First-principles data

## RbTl(SeH)2 (I4/m)
r²SCAN results
E$_{g}$ (r2SCAN, no SOC): 2.01 eV

## tetragonal SnSi$_{2}$As$_{4}$ (No. 111)
r²SCAN results
E$_{g}$ (r2SCAN, no SOC): 0.08 eV

## KNa(BH4)2 (R-3m)
r²SCAN results
E$_{g}$ (r2SCAN, no SOC): 6.84 eV

## triclinic BaCu$_{2}$GeSeS$_{3}$ (No. 1)
r²SCAN results
E$_{g}$ (r2SCAN, no SOC): 0.80 eV

## monoclinic C$_{21}$H$_{14}$N$_{2}$O (No. 4)
r²SCAN results
E$_{g}$ (r2SCAN, no SOC): 2.57 eV

## orthorhombic KW$_{2}$O$_{5}$(AsO$_{4}$) (No. 19)
r²SCAN results
E$_{g}$ (r2SCAN, no SOC): 2.53 eV

## tetragonal La$_{3}$Ta$_{2}$O$_{2}$N$_{5}$ (No. 139)
r²SCAN results
E$_{g}$ (r2SCAN, no SOC): 0.83 eV

## triclinic PbAsF$_{5}$ (No. 1)
r²SCAN results
E$_{g}$ (r2SCAN, no SOC): 4.73 eV